rutile SnO$_2$, Cr dopant on a Sn site, charge 0, spin 1, about D2h symmetry, nucleus: Sn with 6 O at 2.05 to 2.11 Å, 3.68 Å from the atom with the most spin, mean of 4 alike by DFT-HSE06 (remark: the isotropic part lacks core polarization) -> ¹¹⁹Sn isotropic hyperfine parameter -29.4 MHz, anisotropic ¹¹⁹Sn hyperfine coupling constant b (A∥ = a + 2b) -1.94 MHz
antiparallel bilayer of CdI2-type ZnBr2 on HfSe2 sliding from AbC AcB to AbC BaC stacking, bottom-up stacking notation, uppercase anions, strained into a commensurate 1×1 cell by rev-vdW-DF2 (remark: not checked against measurements; sensitive to the choice of valence shells) -> layer–layer binding energy per unit area, AbC AcB stacked 15.98 meV/Å², sliding barrier per cell (AbC AcB start) 17.14 meV per unit cell, sliding barrier per unit area out of AbC AcB stacking 1.417 meV/Å², sliding barrier per cell (AbC BaC start) 7.86 meV per unit cell, maximum interlayer shear stress for sliding out of AbC AcB stacking 301 MPa